{"compound": "Zr4N", "space_group": "Pm-3m", "method": "r2SCAN+rVV10", "mean density of states in a window of roughly ±0.4 eV centred on EF [states/eV per atom]": 0.800}
{"compound": "Fe2Ge", "system": "(110) film, about 11 Å thick", "method": "HISS", "mean density of states in a window of roughly ±0.2 eV centred on EF [states/eV per atom]": 0.241, "spin polarization P close to the Fermi level [%]": 9.33, "largest atomic spin magnetic moment [μB]": 3.155}
{"compound": "BaPt4Si4", "space_group": "I4/m", "system": "Cs substituting for Ba, 1 in 4", "method": "r2SCAN+SOC", "remark": "doubtful: it includes the strain energy of another functional's geometry", "substitution energy E_sub [eV]": 1.91}
{"compound": "In3Se2(100) surface", "space_group": "Fdd2", "system": "9.1 Å film", "method": "PBEsol", "work function Φ [eV]": 4.42}
{"compound": "CaRu2O6", "space_group": "P-31m", "system": "neutral calcium on the ruthenium site (Ca(Ru)), 27-atom cell", "method": "vdW-DF2", "remark": "doubtful: a missing or small moment may come from starting with too little spin, or none", "net magnetic moment of the simulation cell (spin only) [μB]": 0.490, "largest atomic spin magnetic moment [μB]": 0.138}
{"compound": "La4SnAsS2", "space_group": "P2/m", "system": "neutral hydrogen interstitial (H(i)), 32-atom cell, from the pure elements", "method": "PBEsol", "formation enthalpy [eV]": -0.23}
{"compound": "Nb2MoCN2", "space_group": "P3m1", "system": "Sb substituting for Nb (next to 3 C and 3 N), 1 in 8", "method": "r2SCAN+rVV10+SOC", "mean density of states in a window of roughly ±0.4 eV centred on EF [states/eV per atom]": 0.114}
{"compound": "Al2SnTe", "space_group": "I-42d", "method": "PBEsol", "harmonic mean of the directional hole effective masses [m_0]": 0.178, "modulus of rigidity (Hill average) [GPa]": 23.14, "E_VRH [GPa]": 59.33, "stiffness matrix element C11 [GPa]": 65.77, "stiffness matrix element C12 [GPa]": 36.38, "stiffness matrix element C13 [GPa]": 34.19}
{"compound": "Cd5Hg2Se7", "space_group": "P1", "system": "neutral Hg-on-Se antisite (site 5 of 7), 28-atom cell, from the pure elements", "method": "HSE06", "remark": "doubtful: it includes the strain energy of another functional's geometry", "formation enthalpy [eV]": 3.47}
{"compound": "Sn2Mo2S5Se3", "space_group": "Cm", "method": "HSE06+D3", "calculated direct gap Eg,dir [eV]": 1.019}
{"compound": "Sc2RuGeSi", "space_group": "C2/m", "system": "(010) surface, 4.0 Å film", "method": "r²SCAN", "calculated bandgap [eV]": 0.00}
{"compound": "Si3C", "space_group": "Cmcm", "system": "neutral carbon vacancy (V(C)), 32-atom cell", "method": "PBEsol", "mean density of states in a window of roughly ±0.4 eV centred on EF [states/eV per atom]": 0.165}
{"compound": "CaPtAs", "space_group": "Pmc21", "system": "scandium substitutional on calcium (Sc(Ca)) (next to 4 As and 6 Pt), 1 in 8", "method": "LDA", "calculated electronic gap between occupied and empty levels [eV]": 0.000}
{"compound": "MgZn3S2TeSe", "space_group": "Pm", "method": "PBEsol", "K0 [GPa]": 60}
{"compound": "Pb3S2Se(010) surface", "space_group": "P21/m", "system": "6.3 Å film", "method": "PBEsol", "surface energy γ [J m-2]": 0.52}
{"compound": "In3GaAl3As7", "space_group": "Imm2", "system": "neutral aluminum vacancy (V(Al)) (site 3 of 3), 28-atom cell, from the pure elements", "method": "PBEsol", "formation enthalpy [eV]": 3.60}
{"compound": "Be3HgTe3S", "space_group": "R3m", "method": "LDA", "remark": "doubtful: it includes the strain energy of another functional's geometry", "enthalpy of mixing ΔH_mix from the P-43m end members Be3HgTe4 and Be3HgS4 [meV atom⁻¹]": 48.84}
{"compound": "CaGeSeO6", "space_group": "P312", "method": "MACE-MPA-0 (machine-learned potential)", "stiffness matrix element C44 [GPa]": 40.80, "Poisson's ratio (Hill)": 0.284, "polycrystalline longitudinal sound velocity [km/s]": 6.596, "transverse elastic wave velocity in the polycrystal [km/s]": 3.621, "θD from the mean sound velocity [K]": 523.6}
{"compound": "TaNbGe4(110) surface", "space_group": "C2/m", "system": "9.4 Å film", "method": "r2SCAN+SOC", "work function Φ [eV]": 4.80}
{"compound": "KScTi2O6", "space_group": "C2/c", "method": "PBEsol", "lowest zone-center optical phonon frequency (negative if imaginary) [1/cm]": 39.70}
{"compound": "CrTiHfN3", "space_group": "P3m1", "system": "neutral chromium vacancy (V(Cr)), 24-atom cell, from the pure elements", "method": "MACE-MPA-0 (machine-learned potential)", "remark": "not the ground state", "formation enthalpy [eV]": 0.66}
{"compound": "TiTaNi2Al4", "space_group": "Pmm2", "method": "r²SCAN", "K0 [GPa]": 150}
{"compound": "Hf3Ti2W3C4", "space_group": "P3m1", "system": "neutral titanium on the hafnium site (Ti(Hf)) (site 3 of 3), 48-atom cell, from the pure elements", "method": "PBEsol", "formation enthalpy [eV]": -0.06}
{"compound": "Hf2PtAl2", "space_group": "P4/mbm", "system": "neutral hafnium on the platinum site (Hf(Pt)), 40-atom cell, from the pure elements", "method": "r²SCAN", "formation enthalpy [eV]": 4.63}
{"compound": "Ta3W2Mo(100) surface", "space_group": "P2/m", "system": "11.2 Å film", "method": "r²SCAN", "mean NN distance [Å]": 2.652, "slab thickness between the outermost nuclei [Å]": 9.985, "minimum interatomic distance [Å]": 2.481}
{"compound": "HfSHBr", "space_group": "R3m", "method": "MACE-MPA-0+D3(BJ) (machine-learned potential)", "K0 [GPa]": 67}
{"compound": "Ru5Ir6Co", "space_group": "Immm", "method": "PBEsol", "mean density of states in a window of roughly ±0.4 eV centred on EF [states/eV per atom]": 1.001, "spin polarization P close to the Fermi level [%]": -1.94, "largest atomic spin magnetic moment [μB]": 0.731}
{"compound": "In8Ge2Sb4SeS", "space_group": "Amm2", "method": "AM05", "remark": "doubtful: it includes the strain energy of another functional's geometry", "enthalpy of mixing ΔH_mix from the I-42m end members In4GeSb2Se and In4GeSb2S [meV atom⁻¹]": 0.694}
{"compound": "PbBrI", "space_group": "Pnma", "system": "antimony substitutional on lead (Sb(Pb)), 1 in 8", "method": "LDA", "net magnetic moment of the simulation cell (spin only) [μB]": 1, "largest atomic spin magnetic moment [μB]": 0.316}
{"compound": "HfZr3Ni4Ga2Sb2", "space_group": "C2", "method": "SevenNet-l3i5 (machine-learned potential)", "modulus of rigidity (Hill average) [GPa]": 36.08, "E_VRH [GPa]": 98.85, "highest Gamma-point phonon wavenumber of the calculated cell [1/cm]": 224.2, "enthalpy of mixing ΔH_mix from the I-42d end members Zr2Ni2GaSb and Hf2Ni2GaSb [meV atom⁻¹]": 0.548, "Poisson's ratio (Hill)": 0.370, "polycrystalline longitudinal sound velocity [km/s]": 4.687}
{"compound": "W4Pt5Cu", "space_group": "P4/mmm", "system": "(110) surface, 7.7 Å film", "method": "r2SCAN+SOC", "mean density of states in a window of roughly ±0.2 eV centred on EF [states/eV per atom]": 0.679}
{"compound": "HfNbN2(110) surface", "space_group": "Pbcm", "system": "8.0 Å film", "method": "HSE06", "calculated bandgap [eV]": 0.00}